1. wurtzite zinc oxide (P63mc), Pb substitutional on Zn (Pb_Zn), charge +1, spin 1/2, about C3v symmetry, nucleus: Zn with 4 O at 1.97 to 1.98 Å, 5.24 Å from the atom with the most spin: HSE06 hybrid DFT (remark: the isotropic part lacks core polarization) isotropic ⁶⁷Zn hyperfine coupling a -0.82 MHz, axial ⁶⁷Zn hyperfine coupling b (A∥ = a + 2b) 0.07 MHz
2. β-gallium oxide (C2/m), Zn-Fe pair (Zn_Ga–Fe_Ga), charge +2, spin 3, on the Ga site with 4 O at a mean 1.84 Å and the Ga site with 6 O at a mean 2.00 Å, about C1 symmetry, nucleus: Zn with 4 O at 1.89 to 2.00 Å, part of the defect, 3.3 Å from the atom with the most spin: HSE06 hybrid DFT (remark: the ground state is unsure; the isotropic part lacks core polarization) isotropic ⁶⁷Zn hyperfine coupling a -1.96 MHz, axial ⁶⁷Zn hyperfine coupling b (A∥ = a + 2b) 0.34 MHz
3. hexagonal gallium nitride, Zn-Fe pair (Zn_Ga–Fe_Ga), charge 0, spin 2, about C1 symmetry, nucleus: Zn with 4 N at 1.99 to 2.13 Å, part of the defect, 3.19 Å from the atom with the most spin: PBEsol on HSE06 geometries (remark: the isotropic part lacks core polarization) isotropic ⁶⁷Zn hyperfine coupling a 2.61 MHz, axial ⁶⁷Zn hyperfine coupling b (A∥ = a + 2b) 0.17 MHz
4. wurtzite aluminum nitride (P63mc), Zn-Hf pair (Zn_Al–Hf_Al), charge +1, spin 1/2, about Cs symmetry, nucleus: Zn with 4 N at 1.96 to 2.19 Å, part of the defect, 2.19 Å from the atom with the most spin: HSE06 hybrid DFT (remark: the isotropic part lacks core polarization) isotropic ⁶⁷Zn hyperfine coupling a -54.6 MHz, axial ⁶⁷Zn hyperfine coupling b (A∥ = a + 2b) 9.26 MHz